[PBEsol] trigonal Sn2CuCo (11-20) surface (P-3m1), film 4.0 angstroms in thickness: density of states within about 0.2 eV of the Fermi energy = 0.885 states/eV per atom, spin polarisation of the electronic states near the Fermi level = -46.86 %, largest on-site spin moment = 0.521 μB
[r2SCAN+rVV10] cubic SnPtCdLi (1 1 0) surface (F-43m), film 9.2 angstroms in thickness: density of states within about 0.2 eV of the Fermi energy = 0.306 states/eV per atom
[PW91] CoSi2, (111) thin film, ≈12 Å thick, Si → V substitution at the outermost Si sites (remark: doubtful): density of states within about 0.2 eV of the Fermi energy = 0.452 states/eV per atom
[rev-vdW-DF2] monoclinic ZrHfSe2Te2 (P2/m), atomically thin sheet, layer count 2: density of states within about 0.2 eV of the Fermi energy = 0.176 states/eV per atom
[r²SCAN] trigonal ZrSeTe (P3m1): density of states within about 0.2 eV of the Fermi energy = 0.181 states/eV per atom, mean Fermi velocity ⟨v_F⟩ = 3.941 10⁵ m/s
[LDA] CrSn2 (P6422), (0001) surface, 12.4 Å film: density of states within about 0.2 eV of the Fermi energy = 0.911 states/eV per atom, spin polarisation of the electronic states near the Fermi level = 15.93 %, largest on-site spin moment = 3.186 μB
[LDA] orthorhombic TiSe (1 0 0) surface (Pnma), film 16.0 angstroms in thickness (remark: doubtful: the cells may differ in a second way, such as a distortion that only some of them made, so their differences needn't come from the stated change): density of states within about 0.2 eV of the Fermi energy = 0.851 states/eV per atom
[AM05] tetragonal WSi2 (I4/mmm), (001) surface, 11.7 Å film: density of states within about 0.2 eV of the Fermi energy = 0.513 states/eV per atom
[PBE] orthorhombic TaTiSi4 (1 1 0) surface (F222), film 6.3 angstroms in thickness: density of states within about 0.2 eV of the Fermi energy = 0.657 states/eV per atom
[PBE] CuAl2-type Ta2Ni (I4/mcm), (101) surface, 3.8 Å film: density of states within about 0.2 eV of the Fermi energy = 1.264 states/eV per atom
[PBEsol] tetragonal PbPd2Y2 (1 0 0) surface (P4/mbm), film 3.9 angstroms in thickness (remark: doubtful): density of states within about 0.2 eV of the Fermi energy = 0.757 states/eV per atom
[PW91] ordered W0.5Mo0.5Si2, (010) thin film, approximately 8 Å in thickness, {001}-oriented in the parent tetragonal frame, arsenic in place of the outermost silicon (remark: doubtful): density of states within about 0.2 eV of the Fermi energy = 0.760 states/eV per atom